Computed values

We ran r2SCAN on an O vacancy near the amorphous SiO2/β-Ga2O3(010) interface (z = 3.1 Å into a-SiO2 (z = 0 at interface 1), bonding neighbors: 2 Si) (remark: one site in one model; shallow levels aren't counted; a nearby site is lower; a lower state of another sort isn't counted) and found that its thermodynamically stable charge state with Fermi level at the valence band edge of β-Ga2O3 is 2 e and its most stable charge state q with Fermi level at the conduction-band minimum of β-Ga2O3 is 0.00 e.
We ran r2SCAN on In diffusion via vacancies in osmium (Os) (P6_3/mmc, No. 194) (substitutional on the Os site, paired with V_Os) and found that its q_Bader(In) at the transition state is 0.76 e, its μ(In) at the transition state is 0 μB, its transition-state relaxation volume is 4.2 Å^3 and its shortest In–Os separation in the transition-state geometry is 2.70 angstrom.
We ran HSE06 on r2SCAN geometries on an O atom (bonded to 2 In, 1 Ga and 1 Zn; 2.72 Å from the defect) at an O vacancy with one H 2.6 Å away (charge -1; as H on metal; the missing O was bonded to 2 In and 2 Zn; the metals nearest to the vacant site are Zn at 1.6 Å, In at 1.9 Å, In at 2.1 Å, Zn at 2.5 Å and Zn at 3.5 Å) in amorphous indium gallium zinc oxide with an atomic ratio of In:Ga:Zn = 2:1:1 (remark: such values missed their lab check; a learned potential made the glass; metals trap two of the electrons, and in HSE06 such forms are almost never as stable as charge +1) and found that its ¹⁷O quadrupolar coupling constant C_Q is -3.11 MHz.
We ran r2SCAN on an O atom (bonded to 2 In and 1 Zn; 3.57 Å from the defect) at interstitial H (charge +1; as a hydroxyl; nearest metals In at 2.6 Å, In at 2.7 Å, In at 2.8 Å, In at 2.9 Å and In at 3.1 Å) in amorphous In-Zn mixed oxide with a molar In-to-Zn ratio of 5:1 (remark: such values missed their lab check; a learned potential made the glass) and found that its ¹⁷O quadrupolar coupling constant C_Q is -2.28 MHz and its asymmetry parameter of the nuclear quadrupole interaction is 0.73.